First-principles data

Crystal & System & Theory & Remark & E$_c$ (intrinsic, max. path slope, forward) [MV/cm] & Homogeneous-switching coercive field from the path's steepest slope, backward [MV/cm] \\
\hline
wurtzite GaN:Sc with 50% cation substitution and Sc columns running along the c axis & no applied stress, Ga$_{24}$Sc$_{24}$N$_{48}$ supercell, polarization reversed uniformly by way of the layered hexagonal phase & DFT-LDA & the same calculation in r2SCAN+rVV10 missed its lab check; real films switch at far lower fields & 8.6 & 8.6 \\
wurtzite polymorph of AlN & (0001) film, +3% biaxial strain, homogeneous polarization switching via the h-BN-like structure & DFT-LDA & the same calculation in r2SCAN+rVV10 missed its lab check; real films switch at far lower fields & 22.2 & 22.1 \\